Simulation summary

Compound  Symmetry  Functional  Bulk elastic modulus [GPa]
Y3In5  Cmmm  r²SCAN  61